Computed values

1. W(110) (clean surface), H2 adsorbed on a full inhibitor layer of 1-hexyne (bound by BuCCH → C6H9* + ½ H2; 5.4 per nm²), 1.48 nm² cell: r²SCAN+rVV10 change in surface dipole moment per simulation cell upon adsorption (positive when its positive end faces outward) 0.00 e Å, work function change upon adsorption 0.01 eV, shift in the adsorption energy due to zero-point vibrations 0.07 eV, harmonic adsorption entropy at 250 °C and 1 bar -88 J/(mol K)
2. H-capped silicon (100)-(2×1) surface, one H on each atom of the dimers, tetraisopropoxohafnium adsorbed, 2.36 nm² cell: r²SCAN+rVV10 change in surface dipole moment per simulation cell upon adsorption (positive when its positive end faces outward) 0.44 e Å, shift in the adsorption energy due to zero-point vibrations 0.02 eV, harmonic adsorption entropy at 250 °C and 1 bar -222 J/(mol K)
3. a-SiO2 slab with 4.1 surface OH per nm², hydridodimethylaluminium adsorbed, 1.45 nm² cell: r²SCAN+rVV10 (remark: one patch of a glass that a learned potential made; the slab has a lower form) change in surface dipole moment per simulation cell upon adsorption (positive when its positive end faces outward) -0.17 e Å, shift in the adsorption energy due to zero-point vibrations 0.07 eV, harmonic adsorption entropy at 250 °C and 1 bar -190 J/(mol K)
4. Mo(110) (clean surface), H2 adsorbed on a full inhibitor layer of N,N-dimethylaniline (bound by PhNMe2 → C8H10N* + ½ H2; 2.0 per nm²), 1.54 nm² cell: r²SCAN+rVV10 change in surface dipole moment per simulation cell upon adsorption (positive when its positive end faces outward) 0.01 e Å, work function change upon adsorption 0.00 eV, shift in the adsorption energy due to zero-point vibrations 0.04 eV, harmonic adsorption entropy at 250 °C and 1 bar -62 J/(mol K)
5. bare Pt(111), H2O adsorbed on a full inhibitor layer of butanethiol (bound by BuSH → C4H9S* + ½ H2; 5.4 per nm²), 1.67 nm² cell: r²SCAN+rVV10 (remark: the reference surface relaxed to a lower form) change in surface dipole moment per simulation cell upon adsorption (positive when its positive end faces outward) -0.17 e Å, work function change upon adsorption 0.19 eV, shift in the adsorption energy due to zero-point vibrations 0.07 eV, harmonic adsorption entropy at 250 °C and 1 bar -136 J/(mol K)
6. Ru(0001) (clean surface), H2 adsorbed on a full inhibitor layer of methanethiol (bound by MeSH → CH3S* + ½ H2; 6.3 per nm²), 1.57 nm² cell: r²SCAN+rVV10 change in surface dipole moment per simulation cell upon adsorption (positive when its positive end faces outward) 0.10 e Å, work function change upon adsorption -0.13 eV, shift in the adsorption energy due to zero-point vibrations 0.08 eV, harmonic adsorption entropy at 250 °C and 1 bar -90 J/(mol K)
7. Si0.5Ge0.5(100)-(2×1), with one H on each dimer atom, MoCl5 adsorbed, 1.22 nm² cell: r²SCAN+rVV10 (remark: one random arrangement of the alloy) change in surface dipole moment per simulation cell upon adsorption (positive when its positive end faces outward) -0.40 e Å, shift in the adsorption energy due to zero-point vibrations 0.00 eV, harmonic adsorption entropy at 250 °C and 1 bar -166 J/(mol K)
8. clean distorted cubic-phase TaN(100), acetylacetone (enol) adsorbed, 1.54 nm² cell: r²SCAN+rVV10 (remark: a structure isn't fully relaxed; the ideal slab's distortion is peculiar to this cell) change in surface dipole moment per simulation cell upon adsorption (positive when its positive end faces outward) 0.11 e Å, work function change upon adsorption -0.09 eV, shift in the adsorption energy due to zero-point vibrations 0.03 eV, harmonic adsorption entropy at 250 °C and 1 bar -231 J/(mol K)